Calculations on a V atom (in Cl2OV; bonded to O and 2 Cl, and to N of the surface) of the adsorbed product of the step N-H* + VOCl3 → N-VOCl2* + HCl on β-Si3N4(0001) surface with 6.0 NH2 and 6.0 NH groups per nm² (adsorbate coverage of 0.67 per nm²) with PBEsol ΔSCF on r2SCAN+rVV10 geometries (remark: not checked against measurements; the product may have lower forms; less sure, as electrons probably drifted into a level that the hole pulls down; less sure for a transition metal in a compound) yield a V 2p3/2 XPS peak shift on the binding-energy scale (zero at V bonded to O and 3 Cl in gas-phase VOCl3) of -4.18 eV.